Simulation summary

Calculations on Mg substituting for Zn in ilmenite-type ZnGeO3 (R-3) (1 in 8) with revPBE+D3(BJ) (remark: doubtful: it includes the strain energy of another functional's geometry) yield a ΔE_sub of -3.03 eV. Calculations on a Br_Se center in CuGaSeTe (I212121, #24) (1 out of 8) with DFT (LDA) yield a length of lattice vector a of 5.772 Å, a unit-cell edge length b of 5.765 Å, a c-axis length of 11.39 Å, a mean distance between the dopant and its 4 nearest neighbours of 2.599 Å and a volume change per atom of 1.705 %. With DFT-r2SCAN, we obtain for WAs2 (C2/m) a density of states within about 0.4 eV of the Fermi energy of 0.392 states/eV per atom. Calculations on titanium vanadium silicide (Ti3VSi8) (C222, #21) with DFT-PBEsol yield a length of lattice vector a of 8.116 Å, a unit-cell edge length b of 8.450 Å and a c-axis length of 4.722 Å. Calculations on a Sb_Se center in a sheet of GeSe (biaxially strained in plane by -1%, doped at 1 in 16) with DFT-PBE (remark: doubtful) yield an ionization energy of 5.01 eV. Calculations on the (11-20) surface of MgSiN2 (R3m, #160) (film thickness 4.6 Å) with PET-OMat-S (machine-learned potential) yield a surface energy of 1.29 J/m2. Calculations on the (11-20) surface of A-La2O3 (film thickness 9.8 Å) with HSE06@PBE yield an E_vac − E_CBM of 0.95 eV. Experiment gives La2O3 (P-3m1) an electron affinity of 1.9 eV. Calculations on the (10-10) surface of IrPd3 (P-3m1) (4.7 Å film) with rVV10 yield a work function φ of 5.49 eV. With DFT-PBE, we obtain for MgCd2In2SiO8 (Cm, #8) (remark: doubtful: the cell and its end members may not have kept one structure) an energy of mixing ΔE_mix (reference states: Cd3In2SiO8 and Mg3In2SiO8, both in space group Cm) of 2.952 meV/atom. With DFT-r2SCAN, we obtain for a neutral He_i center in LuThAl6 intermetallic (P-6m2, #187) (supercell of 24 atoms) a density of states within about 0.4 eV of the Fermi energy of 0.345 states/eV per atom. With DFT-PBEsol, we obtain for Bi substituting for Te (next to 1 Ti and 2 V) in a sheet of TiVTe4 (1 in 24) a length of lattice vector a of 3.579 Å, a unit-cell edge length b of 6.194 Å, a thickness between the outermost atoms of 3.699 Å, a mean distance between the dopant and its 3 nearest neighbours of 2.895 Å and a relative change in area per atom of -0.595 %. Calculations on the (001) surface of Co (Fm-3m) (3.5 Å film) with PW91 (remark: doubtful: it includes the strain energy of another functional's geometry) yield a surface energy of 2.42 J/m2. Measurements on Co (Fm-3m) find a mean surface energy of 1.95 J/m² (solid at melting point). With PET-OMat-S (machine-learned potential), we obtain for the (111) surface of L12 MnNi3 (Pm-3m, #221) (film thickness 6.1 Å) a surface energy of 2.06 J/m2. With DFT-PBE, we obtain for the (100) surface of ordered Ti0.5Zr0.5O2 (P-421m, #113) (film thickness 4.8 Å) a surface energy of 0.73 J/m2. With DFT-PBEsol, we obtain for ordered Cs0.25Rb0.75H (Pm-3m, #221) a one-third of the trace of the high-frequency dielectric tensor of 3.045, a polarization-averaged long-wavelength refractive index of 1.745 and a birefringence n∥ − n⊥ relative to the optic axis of 0.000. With DFT-PBEsol, we obtain for a Li_Mg center in MgZnSi2O6 (R3, #146) (1 out of 4) a length of lattice vector a of 4.746 Å, a c-axis length of 13.67 Å, a mean distance between the dopant and its 6 nearest neighbours of 2.132 Å and a volume change per atom of -0.517 %.